DFT results

formula & symmetry & system & method & result \\
\hline
SnGe & Pmma & at 4 GPa & HSE06 & DOS within ~0.2 eV of E$_{F}$ 0.023 states/eV per atom \\
Co$_{2}$ZrGe$_{2}$ & I4/mmm, tetragonal & -1.6% biaxial strain in the (110) plane & r²SCAN+rVV10 & DOS within ~0.2 eV of E$_{F}$ 0.535 states/eV per atom; strain-induced change in total energy 8.607 meV atom⁻¹; average in-plane normal stress (+ tensile, − compressive) -6.175 GPa \\
ScS & P$\bar{6}$m2, hexagonal & - & HSE12+SOC & DOS within ~0.2 eV of E$_{F}$ 1.019 states/eV per atom; Fermi velocity averaged over the Fermi surface 3.071 10⁵ m/s \\
Au$_{4}$SrAs$_{2}$ & R$\bar{3}$m, rhombohedral & - & r2SCAN & DOS within ~0.2 eV of E$_{F}$ 0.176 states/eV per atom \\
PdTeSe & Pmn2$_{1}$, orthorhombic & - & PBEsol & DOS within ~0.2 eV of E$_{F}$ 0.525 states/eV per atom; Drude ħω_p (rms average over x, y and z) 3.758 eV; ⟨ρλ⟩ (orientational average) 18.39 10⁻¹⁶ Ω m² \\
Nb3MoRu2 & Cmmm & -0.75% biaxial strain in the (001) plane & HSE06 & DOS within ~0.2 eV of E$_{F}$ 0.412 states/eV per atom; strain-induced change in total energy 3.247 meV atom⁻¹; average in-plane normal stress (+ tensile, − compressive) -4.149 GPa \\
GaCoLa2Sb & P4/mmm & - & optB86b-vdW & DOS within ~0.2 eV of E$_{F}$ 0.506 states/eV per atom \\
HfAuCu$_{4}$ & F$\bar{4}$3m, cubic & - & r²SCAN+SOC & DOS within ~0.2 eV of E$_{F}$ 0.499 states/eV per atom \\
Pt$_{5}$AlGa & P4/mmm, tetragonal & - & optB88-vdW & DOS within ~0.2 eV of E$_{F}$ 0.762 states/eV per atom \\
MoBiAs & Cmc2$_{1}$, orthorhombic & - & PBEsol & DOS within ~0.2 eV of E$_{F}$ 0.599 states/eV per atom \\
CaYPt$_{2}$ & P4/mmm, tetragonal & -0.75% uniaxial strain along [001] & LDA & DOS within ~0.2 eV of E$_{F}$ 0.398 states/eV per atom; Fermi velocity averaged over the Fermi surface 7.417 10⁵ m/s; strain-induced change in total energy 0.291 meV atom⁻¹; σ$_{uniaxial}$ (tensile > 0) -0.630 GPa \\
Pd$_{3}$AuZn$_{4}$ & P4/mmm, tetragonal & - & MS-B86bl & DOS within ~0.2 eV of E$_{F}$ 0.240 states/eV per atom \\
ScRhPt2 & P4/mmm & uniaxially strained by +1% along [100] & revTPSS & DOS within ~0.2 eV of E$_{F}$ 0.803 states/eV per atom; Fermi velocity averaged over the Fermi surface 4.365 10⁵ m/s; strain-induced change in total energy 0.932 meV atom⁻¹; σ$_{uniaxial}$ (tensile > 0) 2.205 GPa \\
Ba2LiAuAs2 & P-6m2 & -2% biaxial strain in the (10-10) plane & r2SCAN & DOS within ~0.2 eV of E$_{F}$ 0.018 states/eV per atom; strain-induced change in total energy 6.821 meV atom⁻¹; average in-plane normal stress (+ tensile, − compressive) -2.073 GPa \\
WZr2TiN2 & Amm2 & - & r2SCAN & DOS within ~0.2 eV of E$_{F}$ 0.538 states/eV per atom; Drude ħω_p (rms average over x, y and z) 3.394 eV; ⟨ρλ⟩ (orientational average) 14.94 10⁻¹⁶ Ω m² \\
GeVTe3 & R-3 & on the lattice of GeCrTe3 & rVV10 & DOS within ~0.2 eV of E$_{F}$ 0.781 states/eV per atom; spin polarization near E$_{F}$ 94.30 %; largest local magnetic moment (spin contribution) 2.026 μ_B \\